Computed values

Crystal	Symmetry	System	Theory	Remark	avg. 1NN shell distance (Nb site) [angstrom]
monoclinic Nb₅Pt₃Si₈	Pm	-	DFT-r2SCAN	-	2.883
monoclinic ZrNb₃O₈	Cm	cell parameters taken from ZrTi₃O₈	DFT-PBE	doubtful: the result may have an error that comes from the set-up or the analysis	1.989
monoclinic GeNb₃C₃Sn	Pm	-	DFT-PBEsol	-	2.060